Simulation summary

r2SCAN predicts that the (100) face of Ni2Ge [Pnma, #62] (no spin) has a surface energy of 1.4 J/m².
r2SCAN gives the (100) face of perovskite SnCdO3 a surface energy of 1.4 J/m².
r2SCAN+rVV10 gives the (110) face of Pr4As3 [I-43d, #220] a surface energy of 1.2 J/m².
r2SCAN gives the (001) face of ZrHf2MgN4 [I4/mmm, #139] a surface energy of 1.5 J/m².
r2SCAN+rVV10 gives the (102) face of Pb3Ag [P4/mmm, #123] a surface energy of 0.6 J/m².
r2SCAN predicts that the (10-11) surface of TbGa3 [P63/mmc] has a surface energy of 1.1 J/m².
r2SCAN predicts that the (102) face of BiSr2BaF4 [P4mm, #99] has a surface energy of 0.5 J/m².
r2SCAN gives the (112) face of D022 Pt3Ta [I4/mmm, #139] a surface energy of 2.1 J/m².
r2SCAN predicts that the (120) face of WMg3N4 [Pmn21, #31] has a surface energy of 1.3 J/m².
r2SCAN+rVV10 predicts that the (130) face of WOF4 [I4, #79] has a surface energy of 0.2 J/m².
r2SCAN+rVV10 predicts that the (100) face of Cd3RbCsTe4 [Ima2, #46] has a surface energy of 0.3 J/m².
r2SCAN predicts that the (210) face of PoO2 [Pa-3, #205] (remark: perhaps lowered by a distortion) has a surface energy of 0.5 J/m².
PBEsol gives the (001) face of Ta4SnPb2O13 [Cm, #8] a surface energy of 0.9 J/m².
r2SCAN predicts that the (10-10) face of MoBeO4 [P3121, #152] has a surface energy of 0.6 J/m².
PBEsol gives the (01-15) face of GaY4S3 [R-3m, #166] a surface energy of 1.0 J/m².
r2SCAN+rVV10 gives the (01-12) face of Sc2NaS3 [P-3m1, #164] a surface energy of 0.7 J/m².